AsGaInSb in R3m, gallium-site silicon, 1 of 7 replaced; PBE; N(E) within ~0.4 eV of E<sub>F</sub>: 0.158 states/eV per atom
MoN in P6<sub>3</sub>/mmc; r2SCAN (remark: doubtful: the average over energy may be far from the value at the Fermi level itself, and can even change the other way); N(E) within ~0.4 eV of E<sub>F</sub>: 0.392 states/eV per atom
N<sub>5</sub>NbZr<sub>4</sub> in C2/m; LAK; N(E) within ~0.4 eV of E<sub>F</sub>: 0.322 states/eV per atom
InAlNSb in R3m, Si substituting for N, 1 in 7; PBE; N(E) within ~0.4 eV of E<sub>F</sub>: 0.210 states/eV per atom